Computed values

crystal; symmetry; theory; result
MnAlTe4 (manganese aluminum telluride); P2/m; r²SCAN+rVV10; "average volume of manganese atoms by Bader partitioning 12.3 Å3; average volume of aluminum atoms by Bader partitioning 7.3 Å3; average volume of tellurium atoms by Bader partitioning 35.3 Å3"
K2NiF4-type Ba2ZrO4; -; r²SCAN; "bulk/shear modulus ratio 1.96; longitudinal wave speed c_L 5.70 km/s; transverse acoustic velocity 3.14 km/s; average acoustic velocity 3.50 km/s; Debye characteristic temperature 406 K; minimum phonon thermal conductivity 1.0 W/(m K)"
Zr2MnRh intermetallic; P4/mmm; r²SCAN; "average QTAIM charge of Zr 1.29 e; average QTAIM charge of Mn -0.80 e; average QTAIM charge of Rh -1.77 e"
Rb3Sr2PaTe6 (rubidium strontium protactinium telluride); C2/m; r²SCAN+rVV10; "average QTAIM charge of Rb 0.78 e; average QTAIM charge of Sr 1.48 e; average QTAIM charge of Pa 1.98 e; average QTAIM charge of Te -1.21 e"